DFT results

crystal	symmetry	theory	ΔE_f [eV atom⁻¹]
Ta5Ti3	Im-3m, #229	PET-OMat-S (machine-learned potential)	0.09